Computed values

the (112̄0) rhombohedral nickel monoselenide surface (d_slab = 14.8 Å) was studied in DFT (PBE), where its density of states within about 0.2 eV of the Fermi level equals 0.510 states/eV per atom.
Within DFT (PBE), the (100) FeLiP surface (P4/nmm) (d_slab = 9.1 Å) (remark: doubtful) is found to have a density of states within about 0.2 eV of the Fermi level of 0.679 states/eV per atom.
NbTi₂Zr₂N₅ (Immm) was studied in DFT (PBE), where its density of states within about 0.2 eV of the Fermi level equals 0.402 states/eV per atom.
Within DFT (PBE), a slab cut parallel to the (112̄0) plane of Si₃C (around 8 angstroms thick, outermost silicon swapped out for tin) is found to have a density of states within about 0.2 eV of the Fermi level of 0.267 states/eV per atom.